First-principles data

formula	system	functional	remark	highest occupied level relative to that of the polar Pca2_1 phase, aligned at the anions [eV]	CBM relative to the polar Pca21 phase's CBM, anion-aligned [eV]
antipolar Pbca-HfO2 with 6.25% of the host cations replaced by scandium and 3.12% by molybdenum	stress-free, one quasi-random Hf29Sc2MoO64 cell	HSE06 on r²SCAN+rVV10 geometries	not checked against measurements	-0.13	-0.08
Hf0.5Zr0.5O2 in the tetragonal P42/nmc structure with Ho replacing 6.25% of the cations, charge-balanced by vacancies on 1.56% of the O sites	stress-free, one quasi-random Hf15Zr15Ho2O63 cell	HSE06 on r²SCAN+rVV10 geometries	not checked against measurements; 4f levels left out	-0.10	0.81
monoclinic (P21/c) Hf0.5Zr0.5O2 with La on 6.25% of the cation sites and Cl on 3.12% of the anion sites	stress-free, one quasi-random Hf15Zr15La2O62Cl2 cell	HSE06 on r²SCAN+rVV10 geometries	not checked against measurements	-0.07	-0.16
monoclinic (P21/c) Hf0.5Zr0.5O2 with Mg on 3.12% of the cation sites, compensating vacancies on 1.56% of the O sites and uncompensated vacancies on 1.56% of the O sites	stress-free, one quasi-random Zr16Hf15MgO62 cell	HSE06 on r²SCAN+rVV10 geometries	not checked against measurements	-0.43	-0.23
Si/Ce co-doped tetragonal HfO2 (P42/nmc) with 3.12% Si and 3.12% Ce on the cation sites	stress-free, one quasi-random Hf30SiCeO64 cell	HSE06 on r²SCAN+rVV10 geometries	not checked against measurements; the tetragonal cell is distorted, and is tetragonal only on average	-0.10	0.00
tetragonal (P42/nmc) ZrO2 with S on 3.12% of the anion sites	stress-free, Zr32O62S2 cell	HSE06 on r²SCAN+rVV10 geometries	not checked against measurements; the tetragonal cell is distorted, and is tetragonal only on average	-0.20	0.14
antipolar Pbca phase of Hf0.75Zr0.25O2 with Al substituted on 6.25% of the cation sites and 1.56% of the O sites vacant for charge compensation	stress-free, one quasi-random Hf23Zr7Al2O63 cell	HSE06 on r²SCAN+rVV10 geometries	not checked against measurements	0.02	0.13